DFT results

Cs2KRbCa4Sb4 (space group I4mm) was studied in SCAN+rVV10, where its electron band mass equals 0.63 m0.
Rb2SeI4 (space group I4/mmm) was studied in optB88-vdW, where its elastic-constant Debye temperature TD equals 115.9 K.